1. the gas-phase dissociation SrS → Sr + S: r2SCAN-D4//ωB97X-D3(BJ) (remark: not checked against measurements) BDE at 0 K 4.01 eV
2. iridium in Fm$\bar{3}$m, cubic, unsupported 1.16-nm-thick nanosheet with (100) faces, made, 6 atomic layers, with 6.7 Cl atoms/nm² adsorbed in an ordered layer on the top face: PBEsol on rescaled r2SCAN geometries (remark: this method missed its lab check on elements' work functions) WF (avg. of top and bottom faces) 5.51 eV